First-principles data

cobalt distannide (CoSn2) in I4/mcm, no. 140 by optB88-vdW → average DOS within approximately ±0.2 eV of the Fermi level 0.517 states/eV per atom
PtNiCuAl3 in P3m1, no. 156 by HSE06 (remark: without LO-TO splitting) → highest phonon wavenumber at q = 0 (without LO–TO splitting) 331 cm⁻¹
TaSi in Immm, no. 71 by AM05 → average DOS within approximately ±0.2 eV of the Fermi level 0.220 states/eV per atom, Fermi-surface average of v_F 3.600 10⁵ m/s
VW in Fd-3m, no. 227, +1.5% (111) biaxial strain, out-of-plane dimension fixed by HSE06 → calculated E_gap 0.00 eV
MgHgS2 in R3m, no. 160 by evGW@r²SCAN → calculated E_gap 1.97 eV
BaSrGa4O8 in P-31m, no. 162 by MACE-MPA-0 (machine-learned potential) → C44 37.59 GPa, max. Γ phonon freq. (computed cell) 783.6 cm⁻¹, isotropic Poisson ratio (VRH) 0.320, isotropic aggregate V_P 5.219 km/s, isotropic aggregate V_S 2.686 km/s, Debye temperature (elastic) 361.8 K
scandium(III) sulfide (Sc2S3) in Immm, no. 71, in the unit cell of Sc2Se3 by r2SCAN (remark: without LO-TO splitting) → highest phonon wavenumber at q = 0 (without LO–TO splitting) 300 cm⁻¹
WC-type NbN in P-6m2, +1.2% shear strain between [11-20] and [0001] by r2SCAN → lowest zone-centre optic mode frequency (negative when imaginary) 511.2 cm⁻¹
TiWSSe3 in P3m1 by rVV10 → average DOS within approximately ±0.2 eV of the Fermi level 0.392 states/eV per atom
Cu2ZnIn2Se3S2 in Cm, no. 8 by r2SCAN → formation energy from the elements -0.65 eV per atom
arsenic triselenide (As2Se3) in C2/m, no. 12, uniaxial [010] strain of -1.5%, laterally clamped by MACE-MPA-0+D3(BJ) (machine-learned potential) → strain energy 1.448 meV per atom, axial stress under uniaxial loading (tensile positive) -1.306 GPa
Sr4As2ClBr in P2/m, no. 10 by SevenNet-l3i5 (machine-learned potential) (remark: without LO-TO splitting) → highest phonon wavenumber at q = 0 (without LO–TO splitting) 156 cm⁻¹
Pd5Ni in P4/mmm, no. 123 by PBEsol → average DOS within approximately ±0.2 eV of the Fermi level 1.745 states/eV per atom, spin polarization P close to the Fermi level -34.26 %, G_Hill 68.22 GPa, polycrystalline Young's modulus (Hill) 184.2 GPa, C11 315.2 GPa, C12 123.1 GPa
HfScSi in Ima2 by PET-OMat-S (machine-learned potential) (remark: without LO-TO splitting) → highest phonon wavenumber at q = 0 (without LO–TO splitting) 307 cm⁻¹
Sr2BiSbO6 in R-3, no. 148 by r²SCAN+rVV10 (remark: doubtful: it includes the strain energy of another functional's geometry) → enthalpy of mixing ΔH_mix from the R-3 end members SrBiO3 and SrSbO3 -148.5 meV per atom
BaRhCoP2 in I-4m2, no. 119, in the unit cell of BaRhCoAs2 by TASK → average DOS within approximately ±0.2 eV of the Fermi level 0.454 states/eV per atom, spin polarization P close to the Fermi level 41.15 %, maximum local spin moment 1.131 μ_B